DFT results

| formula | space group | theory | remark | result |
|---|---|---|---|---|
| SrCF | C2/m, No. 12 | HISS | - | calculated VBM–CBM gap 5.68 eV |
| MoZn4 | Im-3m, No. 229 | HISS | doubtful | cell volume per atom 22.7 Å3/atom |